(100) AuAsTe surface (space group C2/m), 11.8 Å film by HSE06 -> computed band-gap energy 0.00 eV
Ag4LiNaK2I8 (space group P222) by HLE16 -> direction-averaged hole mass mh (harmonic mean) 0.917 mₑ
RhIr3La2Ge4 (space group P-4m2), neutral germanium vacancy defect (site 3 of 3), 30-atom cell, from the pure elements by r2SCAN -> ΔEf 3.51 eV
Rb2TaF2Br4 (space group C2/m), (110) surface, 11.9 Å film by HSE03+SOC (remark: doubtful: it includes the strain energy of another functional's geometry) -> specific surface energy 0.04 J/m²
CaCu2Al (space group R3m), (11-20) surface, 6.3 Å film by rev-vdW-DF2 -> workfunction 3.73 eV
ZnHgCd2S4 (space group P1), neutral cadmium vacancy defect (site 2 of 2), 32-atom cell, from the pure elements by HSE06 (remark: doubtful: it includes the strain energy of another functional's geometry) -> ΔEf 5.09 eV
CdMgSeTe (space group R3m) by TM -> cell volume per atom 30.2 Å³ per atom
CaCu6Al6 (space group C2/m) by r2SCAN -> DOS near EF (about ±0.4 eV) 0.266 states/eV per atom
(010) niobium hemicarbide surface (space group Pnma), 7.7 Å film by r2SCAN -> specific surface energy 3.20 J/m²
SnNi2Sb (space group P-6m2) by r2SCAN+rVV10 -> formation energy -0.28 eV per atom
TaHfSi, (100) slab, about 11 Å thick (on the ordered crystal's own axes) by HSE06 -> computed band-gap energy 0.00 eV
SrS6 (space group C2/c) by PBEsol -> static dielectric constant κ 17.0
SnPb2CdS4 (space group P4/mmm) by BLYP -> cell volume per atom 27.3 Å³ per atom
GaCoMo (space group I4mm), neutral cobalt vacancy defect, 27-atom cell by HSE06 (remark: doubtful) -> total magnetic moment per cell 12.19 Bohr magnetons
Si4Ge3Sn (space group Amm2), neutral Si vacancy (next to 2 Ge, 1 Si and 1 Sn), 32-atom cell, from the pure elements by HSE06 (remark: doubtful: it includes the strain energy of another functional's geometry) -> ΔEf 1.93 eV
Sc4N2Te3 (space group Pnma), Y substituting for Sc (9-fold site), 1 in 16 by HLE16 -> computed widest gap in the density of states around EF 1.239 eV, computed energy separation between the highest filled and lowest empty states 1.239 eV
KNaSrCaBr6 (space group R3) by PBEsol -> incompressibility 21 GPa
A15 triniobium aluminide (space group Pm-3n), lutetium dopant on a niobium site, 4.17% Lu by r2SCAN -> length of lattice vector a 5.211 angstrom, ⟨dNN⟩ (dopant site, 14-fold coordination) 3.100 angstrom, relative change in volume per atom 1.537 %
AlAuTi (space group Cmcm) by r2SCAN+D3(BJ)+SOC -> computed band-gap energy 0.00 eV
SiAsS (space group P-1), 2D slab, 1 layer by LDA (remark: doubtful: it includes the strain energy of another functional's geometry) -> formation energy -0.28 eV per atom
NbHf2TiC4 (space group R3m) by PBEsol -> incompressibility 269 GPa
Ti3TaC4 (space group Pm-3m), germanium dopant on a carbon site (next to 2 Ta and 4 Ti), 1 in 16 by r2SCAN+SOC -> DOS near EF (about ±0.4 eV) 0.259 states/eV per atom
TaNb2Mo5 (space group I4/mmm), neutral Mo vacancy (next to 2 Mo, 4 Nb and 2 Ta), 32-atom cell, from the pure elements by HSE06 (remark: doubtful: it includes the strain energy of another functional's geometry) -> ΔEf 3.82 eV
ordered GeSe0.5Te0.5 (space group Pmc21), 2D slab, 2 layers by HSE06 (remark: doubtful: the cells may differ in a second way, such as a distortion that only some of them made, so their differences needn't come from the stated change) -> conduction band minimum below the vacuum level 3.54 eV